Calculated properties

PBEsol gives Cs2BaCd2O4 (C2/m) (remark: without LO-TO splitting) a maximum zone-center phonon frequency (no LO-TO splitting) of 478 cm^-1.
PBEsol gives Ta4Mn (I4/m) (remark: without LO-TO splitting) a maximum zone-center phonon frequency (no LO-TO splitting) of 229 cm^-1.
LDA predicts that SrMg2SnSi (I4mm) (remark: without LO-TO splitting) has a maximum zone-center phonon frequency (no LO-TO splitting) of 324 cm^-1.
PBEsol gives PdZrAs2 (P4/nmm) (remark: without LO-TO splitting) a maximum zone-center phonon frequency (no LO-TO splitting) of 226 cm^-1.
PBEsol predicts that ZrIrAs (P-62m) (remark: without LO-TO splitting) has a maximum zone-center phonon frequency (no LO-TO splitting) of 259 cm^-1.
SevenNet-l3i5 (machine-learned potential) gives Mg8Au3Bi2 (Cmmm) (remark: without LO-TO splitting) a maximum zone-center phonon frequency (no LO-TO splitting) of 264 cm^-1.
PBEsol predicts that CaPt3P (I4mm) (remark: without LO-TO splitting) has a maximum zone-center phonon frequency (no LO-TO splitting) of 453 cm^-1.
SevenNet-0 (machine-learned potential) gives Ru4IrNiAl4 (P4mm) (remark: without LO-TO splitting) a maximum zone-center phonon frequency (no LO-TO splitting) of 356 cm^-1.
PBEsol gives Ba2MgBi2 (Ibam) (remark: without LO-TO splitting) a maximum zone-center phonon frequency (no LO-TO splitting) of 244 cm^-1.
PBEsol gives TiPd4Al3 (R-3m) (remark: without LO-TO splitting) a maximum zone-center phonon frequency (no LO-TO splitting) of 283 cm^-1.
PBEsol gives Hf3Ir3GaGe2 (P-62m) (remark: without LO-TO splitting) a maximum zone-center phonon frequency (no LO-TO splitting) of 276 cm^-1.
PBEsol predicts that Ni4CuAl3 (P4/mmm) (remark: without LO-TO splitting) has a maximum zone-center phonon frequency (no LO-TO splitting) of 360 cm^-1.
PBEsol gives HgIn4P4S (R3m) (remark: without LO-TO splitting) a maximum zone-center phonon frequency (no LO-TO splitting) of 331 cm^-1.
EAM (force field) predicts that Ni2AuCu (I-4m2) (remark: without LO-TO splitting) has a maximum zone-center phonon frequency (no LO-TO splitting) of 243 cm^-1.
MEAM (force field) predicts that Pt3Ni5 (P4/mmm) (remark: without LO-TO splitting) has a maximum zone-center phonon frequency (no LO-TO splitting) of 253 cm^-1.
PET-OMat-S (machine-learned potential) predicts that Ag8Ge (I4/mmm) (remark: without LO-TO splitting) has a maximum zone-center phonon frequency (no LO-TO splitting) of 136 cm^-1.
PET-OMat-S+D3(BJ) (machine-learned potential) predicts that LaH2Cl (R-3m) (remark: without LO-TO splitting) has a maximum zone-center phonon frequency (no LO-TO splitting) of 1124 cm^-1.
PET-MAD-S 1.6 (machine-learned potential) predicts that Fr2MgF4 (I4/mmm) (remark: without LO-TO splitting) has a maximum zone-center phonon frequency (no LO-TO splitting) of 484 cm^-1.
PET-OMAD-S (machine-learned potential) predicts that MgHg2Zn2Te5 (R3m) (remark: without LO-TO splitting) has a maximum zone-center phonon frequency (no LO-TO splitting) of 267 cm^-1.
PBEsol predicts that Cs4RbCuSb2 (R-3m) (remark: without LO-TO splitting) has a maximum zone-center phonon frequency (no LO-TO splitting) of 238 cm^-1.
MACE-MPA-0 (machine-learned potential) gives FePd3Au (C2/c) (remark: without LO-TO splitting) a maximum zone-center phonon frequency (no LO-TO splitting) of 202 cm^-1.
MACE-MPA-0 (machine-learned potential) gives HfZr2MoC4 (R3m) (remark: without LO-TO splitting) a maximum zone-center phonon frequency (no LO-TO splitting) of 659 cm^-1.
MACE-MPA-0 (machine-learned potential) predicts that In5Ge (Cmmm) (remark: without LO-TO splitting) has a maximum zone-center phonon frequency (no LO-TO splitting) of 122 cm^-1.
LDA gives BaAu2BiSb (P4/nmm) (remark: without LO-TO splitting) a maximum zone-center phonon frequency (no LO-TO splitting) of 183 cm^-1.
rVV10 predicts that PdSnSe4 (P2/m) (remark: without LO-TO splitting) has a maximum zone-center phonon frequency (no LO-TO splitting) of 210 cm^-1.
PBEsol gives Pd3As2 (Ibam) (remark: without LO-TO splitting) a maximum zone-center phonon frequency (no LO-TO splitting) of 327 cm^-1.
SevenNet-l3i5 (machine-learned potential) predicts that MgIn3Sn2 (Cmmm) (remark: doubtful: it relaxed to a cell whose proportions differ from the given one's by over 8%; without LO-TO splitting) has a maximum zone-center phonon frequency (no LO-TO splitting) of 119 cm^-1.
rVV10 predicts that ZrTi2Sn2Se10 (C2/m) (remark: without LO-TO splitting) has a maximum zone-center phonon frequency (no LO-TO splitting) of 252 cm^-1.
PBEsol predicts that Mg5Rh6Sn (Cmmm) (remark: without LO-TO splitting) has a maximum zone-center phonon frequency (no LO-TO splitting) of 332 cm^-1.
EAM (force field) gives Au5Cu3 (P4/mmm) (remark: without LO-TO splitting) a maximum zone-center phonon frequency (no LO-TO splitting) of 189 cm^-1.
PBEsol gives ScIn3GaN5 (Imm2) (remark: without LO-TO splitting) a maximum zone-center phonon frequency (no LO-TO splitting) of 635 cm^-1.
PBEsol predicts that ZnInSn (F-43m) (remark: without LO-TO splitting) has a maximum zone-center phonon frequency (no LO-TO splitting) of 130 cm^-1.